TaNi5Zn2 in I4/mmm by r2SCAN -> Ta 5d partial density of states at the Fermi level per eV per Ta atom 0.43, Ni 3d partial density of states at the Fermi level per eV per Ni atom 0.27, Zn 3d partial density of states at the Fermi level per eV per Zn atom 0.008
hexagonal Ti2Ge in P-62m by r2SCAN -> Ti 3d partial density of states at the Fermi level per eV per Ti atom 0.74, Ge 4s partial density of states at the Fermi level per eV per Ge atom 0.007, Ge 4p partial density of states at the Fermi level per eV per Ge atom 0.071